When Bi2In3O4Sc (Amm2, no. 38) is calculated with LDA (remark: doubtful: the cell and its end members may not have kept one structure), the excess enthalpy over a mechanical mixture of I4/mmm Sc2BiO2 and I4/mmm In2BiO2 is 10.49 meV per atom.
We ran PBEsol on Bi2InO4Sc3 (Amm2, no. 38) (remark: doubtful: the cell and its end members may not have kept one structure) and found that its excess enthalpy over a mechanical mixture of I4/mmm Sc2BiO2 and I4/mmm In2BiO2 is -7.059 meV per atom.